Calculated properties

Task: estimate the SevenNet-0+D3(BJ) (machine-learned potential) result for Co$_{3}$Zn$_{2}$O$_{8}$ in P6$_{3}$mc (+0.5% equibiaxial strain in (0001)).
Answer: strain energy per atom 0.309 meV per atom and mean in-plane stress σ$_{∥}$ (positive = tensile) 0.980 GPa

Task: estimate the PBE+D3(BJ) result for InGaSe$_{2}$ in P6$_{3}$mc (-1% equibiaxial strain in (0001)).
Answer: strain energy per atom 1.763 meV per atom and mean in-plane stress σ$_{∥}$ (positive = tensile) -0.956 GPa